Calculated properties

Ag<sub>3</sub>Pd<sub>3</sub>RhO<sub>8</sub> (P-1) by HSE06 → size of the largest magnetic moment inside any palladium atomic sphere 0.57 μ_B, size of the largest magnetic moment inside any oxygen atomic sphere 0.13 μ_B